Tl2MgHfO6 (space group No. 146); r2SCAN; hole mass (in the ab plane): 3.0 m_e; hole mass (along c): 4.8 m_e
Sr3BiI3 (space group Pm-3m); r2SCAN+rVV10 shifted to the HSE06 gap; refractive index at long wavelengths: 2.28; electronic permittivity: 5.22; refractive index at 589 nm: 2.67; onset of direct absorption at 1 per μm: 1.86 eV; theoretical onset above band gap: 0.01 eV; onset of direct absorption at 10 per μm: 2.38 eV
RbAmW2O8 (space group No. 15); r2SCAN shifted to the HSE06 gap; onset of direct absorption at 1 per μm: 3.50 eV; theoretical onset above band gap: 0.04 eV; onset of direct absorption at 10 per μm: 5.28 eV; direct absorption at 589 nm: 0.00 per μm; efficiency of an ideal solar cell 0.5 μm thick by direct absorption: 0.7 %
Cs3Ca2At2Cl5 (space group No. 139); HSE06; theoretical least direct gap: 4.80 eV; theoretical band gap with spin-orbit coupling: 3.93 eV; theoretical least direct gap with spin-orbit coupling: 3.93 eV
Na6PbBr8 (space group No. 225); r2SCAN+rVV10; shear modulus: 12.0 GPa; Young's modulus: 30.0 GPa; Poisson ratio: 0.25; density: 3.92 g/cm³; hydrostatic bulk modulus: 20.1 GPa; universal anisotropy index: 0.42
YNi2Zn5 (space group No. 71); r2SCAN; resistivity times mean free path along worst axis: 13.5 ×10⁻¹⁶ Ω m²
LaPtAlN (space group No. 129); r2SCAN; formation energy: -1.35 eV/atom
Cs2SCl6 (space group Fm-3m); r2SCAN+rVV10; mean electron effective mass: 0.66 m_e
LaCu2AlGe (space group No. 129); r2SCAN; resistivity times mean free path along worst axis: 19.4 ×10⁻¹⁶ Ω m²
Ca2CuAl4Ge2 (space group No. 139); r2SCAN; field gradient Vzz (Ca): 0.81 ×10²¹ V/m²; field gradient's asymmetry (Ca): 0.00; quadrupole coupling size (Ca): 0.801 MHz; highest NQR line (Ca): 0.172 MHz; field gradient Vzz (Cu): 1.38 ×10²¹ V/m²; field gradient's asymmetry (Cu): 0.00
CaCdF4 (space group P4/mmm); r2SCAN; field gradient Vzz (Ca): -0.129 ×10²¹ V/m²; field gradient's asymmetry (Ca): 0.00; quadrupole coupling size (Ca): 0.127 MHz; highest NQR line (Ca): 0.027 MHz; field gradient Vzz (Cd): 0.24 ×10²¹ V/m²; field gradient's asymmetry (Cd): 0.00
SrRh6Sb3As (space group P-6m2); r2SCAN; colour CIELAB (L*): 77; colour CIELAB (a*): -3; colour CIELAB (b*): 3; colour CIELAB (C*): 4
Ga3O3N (space group P1); r2SCAN + spin-orbit coupling; r2SCAN gap with the coupling: 1.65 eV
Cs2Pd2UTe4 (space group No. 12); r2SCAN+rVV10; electrons per atom (filled shells, Cs 5p): 6.0; band centre from the Fermi level (filled shells, Cs 5p): -9.37 eV; electrons per atom (filled shells, Pd 4d): 9.4; band centre from the Fermi level (filled shells, Pd 4d): -2.61 eV; electrons per atom (filled shells, U 6d): 2.7; electrons per atom (filled shells, U 5f): 2.9
Sr6Sn2ON (space group Fm-3m); r2SCAN+rVV10; mean Bader charge (Sr): 1.34 e; mean Bader charge (Sn): -2.22 e; mean Bader charge (O): -1.56 e; mean Bader charge (N): -2.02 e
ScSn5 (space group No. 65); r2SCAN; unscreened plasma energy of free electrons: 6.49 eV; least unscreened plasma energy over polarisations: 5.89 eV; lowest plasmon: 13.74 eV; plasmonic quality −ε1/ε2 at 633 nm: 0.75; sunlight absorbed by an opaque piece: 22 %; daylight through a 10 nm film: 14 %